First-principles data

high-temperature clinoenstatite (magnesium metasilicate), without spin polarization | r2SCAN+U+rVV10 | formation energy -3.14 eV/atom; vs experimental value: MgSiO3 (enstatite, Pbca): formation enthalpy = -1550 kJ/mol (298 K)
triclinic SiAs$_2$Se$_5$ (space group P$\bar{1}$) | r2SCAN+rVV10 | formation energy -0.21 eV/atom
orthorhombic Ca$_3$AsN (space group Pnma) | r2SCAN meta-GGA | formation energy -1.30 eV/atom
tetragonal Ba$_2$O(O$_2$) (space group P4/nmm) | r2SCAN meta-GGA | formation energy -2.35 eV/atom
monoclinic NiScAlS$_4$ (space group P2/m) | r2SCAN+rVV10 | formation energy -1.34 eV/atom
orthorhombic YCoB$_2$O$_6$ (space group Pbcn) | r2SCAN+U | formation energy -2.58 eV/atom
orthorhombic K$_2$NiP (space group Cmcm) | r2SCAN meta-GGA | formation energy -0.34 eV/atom
ZrGaSi2 (space group Cmmm) | r2SCAN meta-GGA | formation energy -0.46 eV/atom
orthorhombic TiCu$_3$Au$_2$ (space group Cmcm) | r2SCAN meta-GGA | formation energy -0.14 eV/atom
trigonal WCu$_3$As$_4$ (space group P$\bar{3}$m1), without spin polarization | r2SCAN+rVV10 | formation energy 0.18 eV/atom
ReSi3 (space group Pm-3n), no spin | r2SCAN meta-GGA | formation energy 0.17 eV/atom
LaCo2As3 (space group I4/mmm) | r2SCAN+rVV10 | formation energy -0.59 eV/atom
Zr2PtSb3 (space group P-4m2) | r2SCAN+rVV10 | formation energy -0.72 eV/atom
triclinic Sc$_2$O$_2$(SeO$_3$) (space group P$\bar{1}$) | r2SCAN+rVV10 | formation energy -2.73 eV/atom
monoclinic ordered CuTe$_{0.2}$S$_{0.8}$ (space group Pm) | r2SCAN meta-GGA | formation energy -0.24 eV/atom
Au2S (space group Pn-3m) | r2SCAN+rVV10 | formation energy -0.03 eV/atom
monoclinic Cu$_3$RuO$_5$ (space group P2/m) | r2SCAN meta-GGA | formation energy -0.87 eV/atom
cubic In$_4$C$_3$ (space group I$\bar{4}$3d) | r2SCAN meta-GGA | formation energy 0.94 eV/atom
rhombohedral CaAuOF (space group R3m) | r2SCAN meta-GGA | formation energy -2.23 eV/atom
tetragonal MgMoCo (space group P4mm) | r2SCAN meta-GGA | formation energy 0.08 eV/atom
SrCoSc2S6 (space group P63/mcm) | r2SCAN meta-GGA | formation energy -1.59 eV/atom
tetragonal Li$_2$BeCl$_4$ (space group P$\bar{4}$2c) | r2SCAN0 | formation energy -1.89 eV/atom; vs experimental value: Li2BeCl4 (phase not stated): formation enthalpy = -1320 kJ/mol (298 K)
RbKAuBi (space group Pbcm) | r2SCAN+rVV10 | formation energy -0.49 eV/atom
rhombohedral Li$_7$Sc$_8$Cu$_8$BeGa$_6$Al (space group R3m) | DFT (PBEsol) | formation energy -0.38 eV/atom
tetragonal CuRhTiO$_4$ (space group P4$_1$22) | r2SCAN+U | formation energy -1.85 eV/atom
La3As4 (space group P-1) | r2SCAN+rVV10 | formation energy -1.54 eV/atom
tetragonal W$_4$Fe$_2$Ge (space group I4/mmm) | r2SCAN meta-GGA | formation energy 0.27 eV/atom
rhombohedral Be$_4$MnO$_5$ (space group R3m) | r2SCAN+U | formation energy -2.72 eV/atom
monoclinic BaSrCu$_2$S$_3$ (space group P2$_1$) | HSE06 hybrid DFT | formation energy -1.45 eV/atom
tetragonal CrNi$_2$Ga$_2$ (space group P4/nmm) | r2SCAN meta-GGA | formation energy -0.27 eV/atom
trigonal LaYb$_2$N$_3$ (space group P$\bar{3}$m1) | r2SCAN meta-GGA | formation energy -1.48 eV/atom
monoclinic NiV$_2$Cl$_6$ (space group C2/m) | r2SCAN+U | formation energy -1.42 eV/atom